compound	system	method	remark	result
alpha-GaN	Rh substitutional on Ga, in the growth that favours it most, with chemical potentials relative to the elements of -1.24 eV for Rh and -0.27 eV for Ga	r2SCAN with HSE06 band edges	not checked against measurements	formation energy (charge +2, Fermi level at VBM) 3.12 eV; formation energy (charge +1, Fermi level at VBM) 4.18 eV; formation energy (charge 0, Fermi level at VBM) 5.83 eV; formation energy (charge -1, Fermi level at VBM) 8.06 eV; formation energy (charge -2, Fermi level at VBM) 11.90 eV; defect formation energy with E_F halfway between the VBM and CBM 5.79 eV
initially pristine α-quartz SiO2(0001) siloxane surface in which 2.8 oxygen atoms per nm² have each been exchanged for 2 Cl	reaction O(surface) + Cl2(g) → 2 Cl(surface) + 1/2 O2(g), 1.44 nm² cell	rev-vdW-DF2//r2SCAN+rVV10	not checked against measurements; a rebuilt layer, which a real surface needn't reach	average ΔE of reaction over the coverage range from zero to the present coverage 0.84 eV
bare C54-TiSi2(001)	C atom (bonded to H and 2 C; one of 2 alike) of intact adsorbed HfCp(NMe2)3, coverage 0.64 per nm²	RPBE ΔSCF on r2SCAN+rVV10 geometries	not checked against measurements; the thin slab distorts; the surface is metastable, as it has a lower form; partly dissociated, with a bond stretched by over 18%	core-level C 1s binding-energy shift (relative to C bonded to H, 2 C and Hf in gaseous HfCp(NMe2)3, after adding the adsorbate-free surface's work function) -1.96 eV
aqueous conversion of [Ce(NH3)(H2O)8]⁴⁺ (tricapped trigonal prismatic, singlet) to [Ce(NH3)(H2O)7]⁴⁺ (square antiprismatic, singlet)	balanced by liquid water	ωB97M-V/SMD//B3LYP-D4 with no outer waters	not checked against measurements	change in standard Gibbs free energy at 25 °C 5.6 kJ mol⁻¹